zinc blende AlP, (110)-oriented surface, thickness t = 9.7 Å / PET-OMat-S (machine-learned potential) / surface energy γ: 0.89 J/m^2
TiP (P6$_3$/mmc) / DFT-LDA (remark: doubtful: it includes the strain energy of another functional's geometry) / E$_{form}$: -1.34 eV/atom; vs experimental value: formation enthalpy -283 kJ/mol, or -1.47 eV/atom (hexagonal, 298 K)
SnPb$_5$Se$_6$ (C2/m) / PBE+rVV10L / calculated electronic band gap: 0.00 eV
In$_2$SeS (P-3m1), sheet, 2 monolayers / PBE+D3 / electron affinity: 4.80 eV
AlIn$_2$Sb$_2$As (P3m1), (11-20)-oriented surface, thickness t = 8.9 Å / PBE+D3 / calculated lowest direct band-gap energy E$_{dir}$: 0.948 eV
TaNbAs2P2 (Cm) / DFT (PBEsol) / average volume per atom: 16.6 Å³ per atom
NbTa$_3$N$_4$O$_4$ (P1) / r2SCAN meta-GGA / unit-cell parameter a: 3.862 Å / b lattice parameter: 6.740 Å / c lattice constant: 6.815 Å / crystal density: 7.742 g/cm^3 / ⟨d$_{NN}$⟩: 1.944 Å / average distance from Nb to its 6 nearest neighbors: 2.049 Å
VTaH (Cm) / MACE-MPA-0 (machine-learned potential) / minimum optical phonon frequency ω$_{min}$ at the Γ point (imaginary modes negative): 170.6 cm⁻¹
Ta$_2$AsP (Pc) / r²SCAN+D3(BJ) / average volume per atom: 16.3 Å³ per atom
Al$_2$SeS, substitutional arsenic on the sulfur site in a sheet, 1-in-8 replacement / DFT-LDA / M$_{tot}$ per cell: 1 μB / maximum local spin moment: 0.515 μB
InGaN2 (Pmc21) / MACE-MPA-0 (machine-learned potential) / E$_{form}$: -0.23 eV/atom
Mg$_6$S$_4$TeSe (P3) / DFT (PBEsol) / unit-cell parameter a: 7.177 Å / c lattice constant: 6.626 Å
ε-Ag3Sn (Pmmn), (100) surface, 9.6 Å film / MACE-MPA-0 (machine-learned potential) / surface energy γ: 0.58 J/m^2
InAlS3 (R3c), Br substituting for S, 1 in 18 / DFT (PBE) / energy of substitution: 0.87 eV
CoNiIn2 (P4/mmm) / DFT (PBE) / net magnetization: 0.15 μB/atom
monoclinic CoGe (C2/m), (110)-oriented surface, thickness t = 10.7 Å / DFT (PBE) / electron work function: 4.69 eV